According to PBEsol, the solute Ge on the (111) surface of Cu in Fm-3m (unreconstructed, with the A step (close-packed, with a square microfacet), on the vicinal (557) surface with terraces 12.4 Å wide, one Ge per 7.6 Å of step, with Ge attached to the step as an adatom) (remark: converged only to about 0.04 eV) has a WF shift vs. the pristine surface of 0.10 eV.